Calculated properties

ωB97X-D3(BJ) predicts that the ligand-exchange pathway from WH3Br2 + BH3 to WH4Br + BH2Br in the gas phase has a length of the reacting W–Br bond in the first reactant of 2.37 Å, a BO_Mayer(W–Br) of the reacting bond in reactant 1 of 1.20, a W Hirshfeld charge (first reactant) of 0.35 e, a length of the reacting B–H bond in the second reactant of 1.20 Å, a Mayer's bond order for the reacting boron-hydrogen bond in the second-listed reactant of 0.98 and a Hirshfeld charge of the boron atom in the second reactant of 0.18 e.